First-principles data

crystal  symmetry  functional  average volume per atom [Å^3/atom]
Rb2AsPSe6  Imm2  PET-OMat-S (machine-learned potential)  35
Cs2FBr  R-3m  SevenNet-l3i5 (machine-learned potential)  39
beryllium telluride (BeTe)  Cmc21  LDA  21
Cs3KAg4O4  P1  SevenNet-l3i5 (machine-learned potential)  30